Simulation summary

gamma-Ge3N4 (space group Fd-3m), at 2.5 GPa
functional: MACE-MPA-0 (machine-learned potential)
average volume per atom: 10 Å3/atom